DFT results

FeAgNaO$_{2}$ (Cmc2$_{1}$); PBE+U; lattice constant a 2.983 Å; lattice constant b 10.90 Å; lattice constant c 8.451 Å